Simulation summary

Within r²SCAN+rVV10, the band of the Mo-O stretch of O bonded to Mo (one mode per cell) at the reacting site after the step O-MoOCl3* + H2S → O-MoOCl2(SH)* + HCl (earlier: MoOCl4 binds at O-H and loses Cl as HCl) on α-cristobalite SiO2(101) with 4.9 single silanols per nm² (1.6 nm² cell) (remark: not checked against measurements; the product may have lower forms) is found to have an IR intensity per cell from the dynamic dipole normal to the surface of 6.2 km/mol.